Formula, Theory, Reaction enthalpy at 298 K [eV]
the reaction MoO2Cl2(g) + H2(g) → Mo(s) + O2(g) + 2 HCl(g), CCSD(T) with measured sublimation enthalpies, 4.40
reaction Ru(C2H5)Cp(CO)2(g) + 16 N2O(g) → Ru(s) + 9 CO2(g) + 5 H2(g) + 16 N2(g), CCSD(T) with measured sublimation enthalpies, -48.49